Simulation summary

1. the reaction SiF* + H* → HF* + Si* on Si-terminated PtSi(011) (axes b < a < c): r2SCAN+rVV10//rev-vdW-DF2 (remark: the same calculation in rev-vdW-DF2 missed its lab check) activation barrier from the separately adsorbed reactants 2.20 eV
2. bare Cu(111) surface, ordered monolayer of the phosphonic acid C6H7O3P (R-PO(OH)2 → RPO3* + H2, R = phenyl), packing density 3.64 molecules/nm², 1 per supercell: optB88-vdW on rev-vdW-DF2 geometries (remark: not checked against measurements) reaction energy per molecule (from the uncoated surface and the gas, negative if favourable) -0.81 eV
3. titanium trialuminide (TiAl3) (I4/mmm), Ag_Al center, lowest-energy inequivalent site: DFT-r2SCAN Bader charge of Ag -1.59 e, magnetic moment of Ag 0.0 μB, relaxation volume 2.7 Å³, shortest Ag-Al distance 2.70 Å, shortest Ag-Ti distance 2.92 Å
4. MnP-type RhSi(011) slab in which one Rh atom 3.3 Å below the Si-terminated surface is replaced by Hf, b < a < c setting: rev-vdW-DF2 (remark: this method missed its lab check on pure metals) substitution energy (Hf taken from solid Hf, Rh returned to solid Rh) 1.09 eV
5. amorphous C96H54 (a-C:H, [H] = 36 at.%), one NO molecule, at the bottleneck of one cell, 26-membered C ring, centered 1.38 Å from the nearest atom of the unperturbed glass, shortest contact N–H 1.56 Å: r2SCAN+rVV10 (remark: not checked against measurements; the glass is a bond-switching model; the search can miss sites where the gas takes an electron or reacts; the barrier is only a lower bound for its path) barrier to permeation (highest point of the easiest path through the glass, relative to the free gas) 1.48 eV, barrier to diffusion (highest point of the easiest path through the glass, relative to the lowest site) 1.87 eV, zero-point correction to the barrier to permeation 0.06 eV
6. one Au atom on free-standing monolayer 1H-MoSe2 with a vacancy of one Mo and all its six Se neighbours, where it lands: r2SCAN+rVV10 Bader charge of Au -0.65 e, shortest Au-Mo distance 2.99 Å
7. a regular Al-O bond near the interface of amorphous Al2O3 on bixbyite In2O3(001), 0.4 Å into the amorphous Al2O3 from interface 1, total charge 0, reaction: Al-O + H2O → Al-OH + H-O: r2SCAN + harmonic transition-state theory (remark: one path at one site in one model; the bonds that change differ from those named; only H's modes are counted, with one too many at the saddle; no tunnelling; not checked against measurements) kinetic isotope effect on the forward rate, hydrogen over deuterium (at 125 °C) 2.0, kinetic isotope effect on the forward rate, hydrogen over deuterium (at 400 °C) 1.4, kinetic isotope effect on the reverse rate, hydrogen over deuterium (at 125 °C) 2.2, kinetic isotope effect on the reverse rate, hydrogen over deuterium (at 400 °C) 1.6
8. ZrCo2Si2 (I4/mmm), (101) top surface, current along [010], single crystal with fully diffuse surfaces: r2SCAN + a Boltzmann size-effect model (remark: not checked against measurements; its bulk resistivity comes from a calculation that missed its lab check) thin-film resistivity at 295 K (5 nm thick) 33.7 μΩ cm, thin-film resistivity at 295 K (10 nm thick) 25.6 μΩ cm, thin-film resistivity at 295 K (20 nm thick) 21.2 μΩ cm
9. AlN(0001) surface with 75% of the surface Al sites terminated by NH2 and 25% by NH3, band of the N-H stretch of hydrogen-bonded NH3 bonded to Al (the lower in wavenumber of 2 such; 3 modes per cell), 1.0 nm² per periodic cell: DFT-PBEsol (remark: the slab has an unscreened polarization field) mean length of the stretching bonds 1.064 Å
10. BH on Ru(0001): rev-vdW-DF2 shortest bond from adsorbate B to surface Ru 2.11 Å, B-H bond length within the adsorbate 1.21 Å
11. a-AlF3, reaction AlI2* + F* + HI(g) → AlI3* + HF(g) at a top Al atom (originally bonded to 5 F), 1.39 nm² slab cell: r2SCAN+rVV10 (remark: not checked against measurements; a state may be metastable; one site of one small amorphous model) reaction energy of the ligand's uptake 1.59 eV
12. bare Mo(110), C atom (in CH3; bonded to 3 H, and to 3 Mo of the surface) of the adsorbed product of the step GaMe3 → GaMe2* + Me*, coverage 0.89 per nm²: RPBE ΔSCF on r2SCAN+rVV10 geometries (remark: its lab check passed, but had no case like this; the product may have lower forms) core-level C 1s binding energy (from the Fermi level, calibrated to one measured line) 284.26 eV